Simulation summary

Calculations on the V_{Na}⁰ defect in sodium dodecahydrododecaborate (P2₁/c) (in the sodium-rich limit) with r2SCAN yield a formation energy of the unrelaxed defect of 5.20 eV and a change in total magnetic moment of 1 μ_B.